Simulation summary

rhodium aluminide (RhAl) [Pm-3m], vacancy-mediated migration of Mg, at an Al lattice site with a paired Al vacancy, rich limits bounded by the pure elements or by spontaneously forming vacancies, no competing compounds included; PBEsol on r²SCAN geometries (remark: the same calculation in r2SCAN missed its lab check; diffusion in real samples may be far faster); E_a for diffusion, equilibrium c_v, Rh-rich 2.26 eV; E_a for diffusion, equilibrium c_v, Al-rich 4.19 eV
the reaction Al(CH3)3* → Al(CH3)2* + CH3* on Al-terminated Al3Ti(110) precovered with 15.0 F per nm², 1.4 nm² cell; rev-vdW-DF2 (remark: this method missed its lab check on clean surfaces' barriers; the surface itself rearranges; the layer rearranges into a lower form than its reference; the layer has a lower arrangement that the search missed; the saddle has no imaginary mode on a rigid slab; may include a further rebuilding of the surface; the saddle is mainly another motion than the bond's breaking); transition-state energy relative to the separately adsorbed products 2.19 eV
gaseous Cr(CO)4(CNMe)⁺, quartet, cation of: tetracarbonyl(methyl isocyanide)chromium; ωB97X-D3(BJ) (remark: a ground state's spin is unsure); shortest centre–ligand Cr–C bond distance 2.022 Å; center-to-ligand d_max(Cr–C) 2.162 Å; smallest C–Cr–C valence angle 88 deg; ∠(C–Cr–C)_max 162 deg
tetragonal germanium oxide, substitutional Pt on the Ge site, most favourable atomic arrangement for each defect charge; DD-r²SCAN (remark: not checked against measurements); lowest eigenvalue of the elastic dipole tensor in charge state 0 (positive for lattice expansion) 6.2 eV; intermediate principal elastic dipole component, charge 0 (sign convention: positive = expansive) 8.0 eV; largest principal value of the elastic dipole tensor in charge state 0 (positive for lattice expansion) 14.2 eV
Ta(110) bearing 4.9 terrace Cl per nm², etch step *TaOCl + *Cl → TaOCl2(g) (the Ta is an adatom, and takes Cl from the terrace), surface unit cell of 1.23 nm²; r²SCAN+rVV10 (remark: not checked against measurements; the open-shell product is less sure); highest overall barrier between any state and a later state, with the desorption step counted 5.26 eV
β-gallia, complex of substitutional In on the Ga site and substitutional Be on the Ga site, charge +1, spin 1, on the Ga site with 4 O at a mean 1.84 Å and the Ga site with 6 O at a mean 2.00 Å, about C1 symmetry; DD-PBE0 on HSE06 geometries; net unpaired spin on all beryllium atoms combined -0.01 electrons; net unpaired spin on all gallium atoms combined -0.03 electrons; net unpaired spin on all indium atoms combined 0.00 electrons; net unpaired spin on all oxygen atoms combined 2.05 electrons
F/Si(100)-(2×1) (1 ML, one F per dimer atom), Si atom (in H8NSi3; bonded to 2 H and N, and to F of the surface) of reacted trisilylamine (split into FH8NSi3 (with F from the slab, with no bond to the surface) and H (on Si)), adsorbed at an areal density of 0.85/nm²; r²SCAN ΔSCF on r²SCAN+rVV10 geometries (remark: its lab check passed, but had no case like this; other products may be lower); Si 2p3/2 BE (vs. E_vac of the adsorbate-free surface, one-point calibration to experiment) 107.70 eV; E_B(Si 2p3/2) − E_B(substrate Si 2p3/2) 2.16 eV; ΔBE_initial(Si 2p3/2) vs. substrate peak -0.10 eV; ΔBE_final(Si 2p3/2) vs. substrate peak 2.26 eV
bare RuAl(110), ordered monolayer of the carboxylic acid C12H24O3 (R-COOH → RCOO* + ½ H2, R = 11-hydroxyundecyl); rev-vdW-DF2 (remark: not checked against measurements; r2SCAN+rVV10's magnetism here may be an artefact; a small difference, which magnifies errors); energy change per molecule added on taking the packing density from 3.19 to 3.99 per nm² (negative if energy is released) -2.4 eV; energy change per molecule added on taking the packing density from 3.99 to 5.32 per nm² (negative if energy is released) -3.2 eV
non-polar Pbcn phase of HfO2 with 12.5% of the cations replaced by Pr and 3.12% of the O sites vacant for charge compensation, fully relaxed, single Hf28Pr4O62 SQS; r²SCAN+rVV10; unit-cell volume per cation site 36.07 Å^3
H absorbed interstitially just under the (111) surface of Mo, weakest-bound H at 9.7 atoms/nm² (5/cell), most stable subsurface site at depth ≤ 2.15 Å, others still adsorbed; r²SCAN+rVV10 on rescaled rev-vdW-DF2 geometries (remark: the same calculation in rev-vdW-DF2 missed its lab check on pure metals); energy difference ΔE with respect to H at the surface adsorption site 0.94 eV
interstitial-type O defect near the boundary of non-crystalline HfO2 on non-crystalline InGaZnO4, 3.2 Å into the amorphous HfO2 from interface 2, bonded to 1 Hf + 1 O at charge +2, bonded to 1 Ga + 2 In + 1 Zn at charge -2; r²SCAN (remark: one site in one model; the defect moves or rebonds away from this site; its depth differs with its charge; the same calculation in HSE06 missed its lab check); U_eff (q = 0) 1.85 eV
wurtzite aluminium nitride [P63mc], Pt at an interstitial site, neutral defects, 1 × 10²⁰ cm⁻³, directionally averaged; HSE06 (partly with r²SCAN force constants) + T-matrix and Boltzmann transport (remark: the same calculation in r2SCAN missed its lab check); LTC at 300 K with a 20 nm boundary MFP 24.2 W m-1 K-1; LTC at 300 K with a 100 nm boundary MFP 43.3 W m-1 K-1; LTC at 300 K with a 1000 nm boundary MFP 58.1 W m-1 K-1